Relaxed structures from a DFT study of interstitial Na at the Lomer edge dislocation in C (Fd-3m)

They can include metastable forms and reference structures, such as a clean host or a free molecule. Learned potentials proposed many of the starting structures, and made any amorphous part.

The defect in the dipole's cell (C560Na, charge -2, net moment 1 μB), relaxed in r2SCAN:
561
Lattice="12.608 -12.6352 -1.2587 12.6073 12.6352 1.2585 0 0 10.0687" pbc="T T T"
C 12.634 -11.261 -0.008
C 13.995 -10.374 -0.003
C 11.495 -10.318 -0.004
C 12.91 -7.663 0.001
C 15.441 -7.692 0.009
C 7.974 -7.579 -0.003
C 10.435 -7.634 -0.003
C 11.682 -6.76 0.001
C 14.182 -6.77 0.007
C 16.733 -6.794 0.015
C 9.219 -6.748 -0.002
C 5.485 -4.237 -0.002
C 7.959 -4.237 -0.001
C 10.386 -4.136 0.003
C 12.842 -4.071 0.009
C 15.382 -4.031 0.015
C 18.001 -4.008 0.022
C 20.626 -3.992 -0.01
C 6.722 -3.437 -0.001
C 4.318 -3.308 -0.003
C 9.125 -3.308 0.001
C 11.536 -3.19 0.005
C 19.307 -3.183 0.041
C 14.024 -3.143 0.012
C 16.597 -3.077 0.012
C 22.048 -3.069 -0.03
C 5.926 -0.85 -0.001
C 7.518 -0.849 0
C 1.016 -0.463 -0.008
C 3.513 -0.542 -0.004
C 9.93 -0.541 0.003
C 12.427 -0.463 0.008
C 14.933 -0.404 0.019
C 23.722 -0.404 -0.014
C 17.437 -0.266 0.004
C 12.494 -12.151 1.247
C 19.316 -2.166 1.187
C 22.126 -2.177 1.226
C 23.569 -1.295 1.24
C 17.686 -1.178 1.248
C 20.985 -1.167 1.2
C 22.785 1.461 1.247
C 20.425 1.66 1.242
C 21.689 2.436 1.248
C 10.656 8.611 1.244
C 12.022 9.495 1.246
C 14.076 -9.479 1.258
C 11.579 -9.43 1.252
C 12.875 -8.555 1.258
C 15.413 -8.6 1.264
C 10.404 -8.502 1.253
C 6.722 -5.909 1.257
C 9.218 -5.9 1.258
C 11.679 -5.877 1.261
C 14.181 -5.86 1.267
C 16.738 -5.862 1.278
C 19.328 -5.851 1.263
C 5.472 -5.073 1.257
C 7.972 -5.073 1.258
C 10.427 -5.007 1.26
C 12.894 -4.967 1.265
C 15.428 -4.944 1.272
C 18.006 -4.923 1.278
C 6.723 -2.628 1.258
C 4.385 -2.441 1.256
C 9.061 -2.441 1.26
C 11.448 -2.295 1.264
C 13.946 -2.248 1.27
C 16.536 -2.181 1.269
C 5.64 -1.677 1.257
C 7.805 -1.677 1.258
C 3.329 -1.432 1.254
C 10.116 -1.432 1.262
C 12.578 -1.354 1.266
C 15.095 -1.299 1.273
C 5.177 1.193 1.258
C 8.267 1.193 1.259
C 2.551 1.317 1.255
C 10.894 1.317 1.262
C 13.42 1.374 1.267
C 15.875 1.46 1.279
C 18.237 1.657 1.255
C 6.722 2.078 1.259
C 3.983 2.188 1.258
C 9.46 2.19 1.26
C 12.057 2.262 1.262
C 14.557 2.317 1.274
C 16.972 2.433 1.264
C 19.33 2.606 1.25
C 5.422 4.904 1.264
C 8.014 4.909 1.258
C 10.603 4.953 1.254
C 13.139 4.975 1.258
C 15.616 5 1.259
C 18.077 5.056 1.257
C 6.717 5.845 1.262
C 9.301 5.859 1.253
C 11.863 5.871 1.253
C 14.368 5.876 1.257
C 16.831 5.887 1.257
C 19.329 5.891 1.257
C 15.664 8.499 1.255
C 13.205 8.566 1.252
C 14.513 9.446 1.252
C 12.632 -11.262 2.506
C 13.994 -10.375 2.513
C 11.493 -10.321 2.503
C 12.913 -7.66 2.517
C 15.446 -7.685 2.526
C 7.974 -7.579 2.514
C 10.436 -7.634 2.514
C 11.684 -6.759 2.517
C 14.187 -6.766 2.523
C 16.746 -6.779 2.53
C 9.22 -6.748 2.515
C 5.485 -4.237 2.515
C 7.961 -4.236 2.516
C 10.391 -4.135 2.519
C 12.853 -4.069 2.524
C 15.399 -4.03 2.53
C 18.012 -3.967 2.526
C 20.669 -3.974 2.491
C 6.723 -3.437 2.516
C 4.317 -3.308 2.514
C 9.129 -3.308 2.518
C 11.545 -3.19 2.521
C 14.045 -3.144 2.527
C 16.631 -3.083 2.532
C 22.048 -3.081 2.489
C 19.347 -2.993 2.478
C 5.926 -0.849 2.516
C 7.52 -0.849 2.517
C 1.008 -0.465 2.508
C 3.51 -0.543 2.513
C 9.937 -0.543 2.52
C 12.442 -0.466 2.524
C 14.971 -0.417 2.53
C 23.702 -0.41 2.497
C 17.585 -0.321 2.526
C 21.11 -0.302 2.469
C 5.008 0.313 2.516
C 8.437 0.314 2.518
C 2.41 0.43 2.512
C 11.037 0.431 2.521
C 13.564 0.482 2.526
C 16.072 0.558 2.532
C 22.602 0.568 2.492
C 18.528 0.825 2.513
C 20.148 0.832 2.5
C 6.722 3.003 2.519
C 4.047 3.093 2.519
C 9.396 3.095 2.518
C 11.976 3.157 2.518
C 14.477 3.201 2.524
C 16.915 3.294 2.521
C 21.748 3.301 2.508
C 19.329 3.414 2.513
C 5.409 3.975 2.521
C 8.033 3.977 2.518
C 10.636 4.039 2.515
C 13.177 4.079 2.52
C 15.65 4.129 2.52
C 18.09 4.218 2.517
C 20.57 4.219 2.513
C 16.833 6.734 2.515
C 9.31 6.777 2.513
C 11.87 6.777 2.509
C 14.373 6.758 2.514
C 15.625 7.628 2.514
C 8.044 7.715 2.508
C 10.623 7.693 2.504
C 13.157 7.669 2.51
C 14.604 10.34 2.511
C 12.108 10.39 2.504
C 13.475 11.282 2.508
C 22.138 -2.174 3.741
C 19.399 -2.074 3.709
C 20.974 -1.161 3.72
C 12.497 -12.151 3.762
C 14.076 -9.479 3.773
C 11.579 -9.43 3.765
C 12.875 -8.555 3.771
C 15.414 -8.598 3.778
C 10.405 -8.503 3.769
C 6.723 -5.909 3.773
C 9.219 -5.9 3.774
C 11.681 -5.876 3.776
C 14.186 -5.858 3.782
C 16.752 -5.841 3.791
C 19.34 -5.833 3.779
C 5.473 -5.073 3.773
C 7.973 -5.073 3.774
C 10.429 -5.006 3.776
C 12.898 -4.966 3.78
C 15.437 -4.938 3.789
C 18.044 -4.876 3.798
C 6.723 -2.628 3.774
C 4.385 -2.441 3.772
C 9.063 -2.441 3.776
C 11.454 -2.296 3.779
C 13.959 -2.249 3.785
C 16.568 -2.183 3.795
C 5.64 -1.677 3.774
C 7.806 -1.677 3.775
C 3.329 -1.432 3.771
C 10.119 -1.432 3.778
C 12.586 -1.355 3.782
C 15.116 -1.301 3.789
C 23.567 -1.296 3.752
C 17.756 -1.195 3.798
C 5.177 1.192 3.775
C 8.269 1.193 3.777
C 2.55 1.316 3.772
C 10.897 1.316 3.778
C 13.427 1.369 3.782
C 15.904 1.434 3.788
C 22.779 1.456 3.751
C 18.246 1.644 3.782
C 20.427 1.662 3.766
C 6.722 2.079 3.777
C 3.983 2.188 3.776
C 9.462 2.19 3.777
C 12.06 2.261 3.778
C 14.568 2.306 3.782
C 16.983 2.422 3.782
C 21.689 2.436 3.763
C 19.331 2.602 3.774
C 5.427 4.911 3.782
C 8.019 4.91 3.777
C 10.608 4.949 3.773
C 13.14 4.974 3.774
C 15.617 4.999 3.775
C 18.079 5.055 3.774
C 6.723 5.854 3.779
C 9.313 5.851 3.77
C 11.867 5.868 3.77
C 14.37 5.875 3.773
C 16.833 5.886 3.774
C 19.33 5.891 3.774
C 15.663 8.499 3.771
C 10.664 8.606 3.758
C 13.204 8.566 3.767
C 14.51 9.445 3.769
C 12.015 9.492 3.761
C 12.636 -11.26 5.023
C 13.995 -10.374 5.029
C 11.498 -10.317 5.015
C 12.912 -7.662 5.033
C 15.445 -7.684 5.036
C 7.974 -7.579 5.03
C 10.436 -7.634 5.03
C 11.683 -6.759 5.033
C 14.185 -6.767 5.037
C 16.745 -6.776 5.041
C 9.22 -6.748 5.031
C 5.486 -4.237 5.032
C 7.961 -4.237 5.033
C 10.39 -4.136 5.035
C 12.851 -4.07 5.039
C 15.4 -4.027 5.049
C 20.71 -3.97 4.991
C 6.723 -3.437 5.033
C 4.319 -3.308 5.031
C 9.128 -3.308 5.034
C 11.543 -3.19 5.037
C 14.04 -3.142 5.044
C 22.092 -3.079 5.005
C 19.524 -2.94 4.951
C 5.926 -0.85 5.033
C 7.52 -0.85 5.034
C 1.013 -0.464 5.024
C 3.512 -0.543 5.03
C 9.935 -0.543 5.036
C 12.439 -0.467 5.039
C 14.964 -0.419 5.048
C 23.718 -0.405 5.01
C 21.198 -0.253 4.976
C 5.008 0.313 5.032
C 8.437 0.314 5.035
C 2.411 0.43 5.029
C 11.036 0.431 5.037
C 13.563 0.482 5.04
C 22.617 0.579 4.993
C 20.169 0.833 5.028
C 6.722 3.005 5.036
C 4.048 3.095 5.035
C 9.396 3.096 5.035
C 11.977 3.157 5.035
C 14.476 3.201 5.034
C 16.915 3.294 5.036
C 21.748 3.3 5.026
C 19.33 3.414 5.033
C 5.41 3.978 5.037
C 8.034 3.979 5.035
C 10.637 4.039 5.033
C 13.178 4.079 5.032
C 15.65 4.129 5.033
C 18.09 4.218 5.033
C 20.57 4.219 5.03
C 16.834 6.734 5.031
C 9.316 6.782 5.02
C 11.874 6.775 5.025
C 14.374 6.758 5.029
C 15.626 7.628 5.03
C 8.054 7.73 5.014
C 10.631 7.692 5.019
C 13.16 7.669 5.026
C 14.604 10.34 5.027
C 12.109 10.389 5.018
C 13.474 11.281 5.024
C 18.036 -3.931 5.075
C 16.628 -3.065 5.066
C 17.589 -0.346 5.087
C 16.07 0.552 5.052
C 18.534 0.807 5.054
C 19.855 -1.886 5.997
C 21.122 -1.137 6.206
C 12.503 -12.151 6.281
C 14.076 -9.479 6.289
C 11.577 -9.433 6.284
C 12.874 -8.557 6.289
C 15.414 -8.598 6.293
C 10.405 -8.503 6.287
C 6.722 -5.909 6.29
C 9.218 -5.901 6.291
C 11.678 -5.877 6.293
C 14.178 -5.861 6.297
C 16.737 -5.852 6.298
C 19.323 -5.835 6.295
C 5.472 -5.073 6.29
C 7.972 -5.073 6.291
C 10.426 -5.007 6.293
C 12.892 -4.967 6.297
C 15.423 -4.942 6.305
C 18.01 -4.907 6.314
C 6.723 -2.628 6.291
C 4.387 -2.441 6.29
C 9.059 -2.441 6.293
C 11.441 -2.295 6.296
C 13.922 -2.246 6.304
C 16.452 -2.174 6.34
C 22.225 -2.155 6.258
C 5.641 -1.678 6.291
C 7.804 -1.677 6.292
C 3.333 -1.432 6.288
C 10.113 -1.432 6.294
C 12.569 -1.356 6.299
C 15.067 -1.305 6.311
C 23.603 -1.297 6.271
C 5.177 1.193 6.292
C 8.267 1.193 6.293
C 2.552 1.317 6.288
C 10.893 1.317 6.295
C 13.419 1.373 6.296
C 15.872 1.461 6.296
C 22.792 1.467 6.265
C 18.239 1.652 6.302
C 20.427 1.658 6.289
C 6.722 2.079 6.293
C 3.983 2.189 6.292
C 9.46 2.19 6.293
C 12.057 2.262 6.294
C 14.557 2.316 6.289
C 16.973 2.43 6.294
C 21.691 2.436 6.283
C 19.331 2.603 6.293
C 5.426 4.914 6.295
C 8.017 4.916 6.293
C 10.605 4.955 6.291
C 13.14 4.974 6.29
C 15.616 5 6.291
C 18.078 5.056 6.29
C 6.722 5.861 6.295
C 9.304 5.864 6.288
C 11.866 5.87 6.288
C 14.369 5.876 6.289
C 16.832 5.887 6.29
C 19.33 5.891 6.29
C 15.665 8.499 6.288
C 10.682 8.606 6.273
C 13.21 8.566 6.283
C 14.515 9.445 6.286
C 12.028 9.492 6.278
C 17.573 -1.189 6.451
C 18.85 -1.959 6.949
C 12.634 -11.262 7.542
C 13.995 -10.374 7.547
C 11.493 -10.322 7.541
C 7.974 -7.578 7.547
C 10.436 -7.634 7.548
C 9.22 -6.748 7.549
C 5.485 -4.237 7.549
C 20.584 -3.941 7.545
C 6.722 -3.438 7.55
C 4.319 -3.308 7.548
C 22.056 -3.042 7.534
C 5.926 -0.85 7.55
C 1.02 -0.462 7.543
C 3.515 -0.542 7.547
C 23.732 -0.401 7.531
C 21.223 -0.269 7.521
C 5.009 0.313 7.55
C 2.413 0.431 7.546
C 22.633 0.592 7.503
C 20.168 0.814 7.539
C 21.749 3.301 7.543
C 19.33 3.419 7.547
C 10.635 4.042 7.55
C 18.088 4.22 7.549
C 20.571 4.221 7.546
C 16.833 6.734 7.549
C 9.302 6.798 7.546
C 11.869 6.778 7.545
C 14.372 6.758 7.547
C 15.625 7.628 7.547
C 10.622 7.7 7.541
C 13.158 7.67 7.544
C 8.018 7.754 7.542
C 14.612 10.34 7.544
C 12.135 10.393 7.536
C 13.486 11.281 7.541
C 12.91 -7.662 7.55
C 15.443 -7.687 7.553
C 11.682 -6.759 7.551
C 14.183 -6.768 7.555
C 16.739 -6.785 7.559
C 7.958 -4.237 7.55
C 10.383 -4.136 7.552
C 12.834 -4.071 7.557
C 15.357 -4.037 7.574
C 17.921 -4.039 7.623
C 9.124 -3.308 7.552
C 11.531 -3.191 7.555
C 19.114 -3.152 7.608
C 14.009 -3.145 7.564
C 16.544 -3.091 7.594
C 7.518 -0.85 7.551
C 9.929 -0.541 7.553
C 12.422 -0.462 7.557
C 14.919 -0.4 7.564
C 17.367 -0.224 7.609
C 8.435 0.314 7.552
C 11.03 0.431 7.554
C 13.547 0.483 7.558
C 16.01 0.605 7.554
C 18.471 0.824 7.561
C 6.721 3.005 7.551
C 4.047 3.095 7.551
C 9.395 3.097 7.551
C 11.975 3.158 7.552
C 14.475 3.203 7.553
C 16.911 3.3 7.552
C 5.409 3.978 7.552
C 8.032 3.98 7.551
C 13.177 4.08 7.551
C 15.647 4.132 7.551
C 12.5 -12.15 8.801
C 14.076 -9.48 8.808
C 11.576 -9.433 8.803
C 12.873 -8.557 8.808
C 15.413 -8.599 8.812
C 10.404 -8.503 8.804
C 6.721 -5.909 8.808
C 9.217 -5.901 8.809
C 11.676 -5.878 8.812
C 14.173 -5.864 8.82
C 16.724 -5.876 8.834
C 19.312 -5.856 8.814
C 5.472 -5.073 8.808
C 7.971 -5.073 8.809
C 10.424 -5.007 8.811
C 12.888 -4.968 8.817
C 15.412 -4.951 8.828
C 17.973 -4.956 8.845
C 6.722 -2.629 8.809
C 4.387 -2.441 8.807
C 9.055 -2.441 8.811
C 11.431 -2.294 8.815
C 13.894 -2.242 8.823
C 16.421 -2.143 8.835
C 22.215 -2.137 8.784
C 5.641 -1.678 8.808
C 7.803 -1.678 8.81
C 3.335 -1.432 8.806
C 10.107 -1.432 8.813
C 12.553 -1.355 8.818
C 15.027 -1.309 8.829
C 23.621 -1.305 8.794
C 21.265 -1.052 8.754
C 17.352 -1.029 8.829
C 5.177 1.193 8.809
C 8.266 1.193 8.81
C 2.552 1.317 8.806
C 10.891 1.318 8.813
C 13.415 1.375 8.817
C 15.866 1.469 8.826
C 22.781 1.458 8.791
C 18.231 1.667 8.809
C 20.423 1.659 8.794
C 6.721 2.079 8.81
C 3.983 2.188 8.809
C 9.459 2.19 8.811
C 12.055 2.263 8.813
C 14.554 2.318 8.82
C 16.966 2.439 8.814
C 21.688 2.435 8.797
C 19.329 2.608 8.803
C 5.423 4.909 8.812
C 8.014 4.913 8.809
C 10.602 4.956 8.806
C 13.139 4.975 8.809
C 15.615 5.001 8.809
C 18.077 5.057 8.808
C 6.717 5.852 8.812
C 9.3 5.864 8.804
C 11.863 5.871 8.805
C 14.368 5.876 8.807
C 16.831 5.887 8.808
C 19.329 5.891 8.807
C 15.665 8.499 8.806
C 10.654 8.614 8.796
C 13.206 8.566 8.801
C 14.516 9.446 8.804
C 12.027 9.498 8.798
Na 19.318 -1.262 9.144
C 21.208 -0.271 10.016
C 20.173 0.833 10.048
C 5.008 0.313 10.067
C 8.435 0.314 10.07
C 2.412 0.431 10.065
C 11.031 0.431 10.073
C 13.551 0.485 10.079
C 16.026 0.594 10.111
C 22.626 0.588 10.069
C 18.482 0.834 10.063
C 6.721 3.004 10.069
C 4.047 3.093 10.069
C 9.395 3.096 10.068
C 11.974 3.158 10.07
C 14.473 3.205 10.076
C 16.911 3.301 10.072
C 21.747 3.3 10.059
C 19.33 3.419 10.063
C 5.408 3.974 10.071
C 8.032 3.978 10.068
C 10.634 4.041 10.067
C 13.176 4.081 10.071
C 15.647 4.133 10.071
C 18.088 4.221 10.067
C 20.57 4.221 10.064
C 16.833 6.734 10.067
C 9.295 6.792 10.057
C 11.865 6.78 10.061
C 14.371 6.759 10.065
C 15.624 7.629 10.065
C 8.008 7.733 10.059
C 10.614 7.7 10.056
C 13.155 7.67 10.062
C 14.616 10.341 10.062
C 12.148 10.397 10.056
C 13.493 11.281 10.06
